Simulation summary

[r²SCAN on HSE06 geometries] diamond cubic silicon, gold in an interstitial position (Au_{i}), charge 0, spin 1/2, about Td symmetry, nucleus: Si with 4 Si at 2.36 Å, 7.08 Å from the atom with the most spin, mean of 4 alike (remark: this charge is never the stable one; probably depends on the cell's size; rough, as it's sensitive to the k-mesh; the isotropic part lacks core polarization): isotropic ²⁹Si hyperfine coupling a = -4.44 MHz, axial ²⁹Si hyperfine coupling b (A∥ = a + 2b) = -0.03 MHz
[PBEsol on HSE06 geometries] 4H-silicon carbide, boron in an interstitial position (B_{i}), 4H polytype, charge 0, spin 1/2, about Cs symmetry, nucleus: Si with 3 C at 1.86 to 1.87 Å and 1 B at 1.87 Å, 2.88 Å from the atom with the most spin (remark: this charge is never the stable one; the isotropic part lacks core polarization): isotropic ²⁹Si hyperfine coupling a = -124 MHz, axial ²⁹Si hyperfine coupling b (A∥ = a + 2b) = -12.0 MHz
[r²SCAN on HSE06 geometries] α-quartz SiO2 (P3221), Sn on Si's site, charge -1, spin 1/2, about C1 symmetry, nucleus: Si with 4 O at 1.57 to 1.63 Å, 3.37 Å from the atom with the most spin (remark: a lower, rearranged state exists; the isotropic part lacks core polarization): isotropic ²⁹Si hyperfine coupling a = -15.9 MHz, axial ²⁹Si hyperfine coupling b (A∥ = a + 2b) = -0.82 MHz
[DD-PBE0 on HSE06 geometries] beta-silicon nitride (P63/m), silicon self-interstitial (Si_{i}), charge -1, spin 1/2, about Cs symmetry, nucleus: Si with 4 N at 1.72 to 1.80 Å, 2.84 Å from the atom with the most spin, mean of 2 alike (remark: the isotropic part lacks core polarization): isotropic ²⁹Si hyperfine coupling a = -6.61 MHz, axial ²⁹Si hyperfine coupling b (A∥ = a + 2b) = -0.42 MHz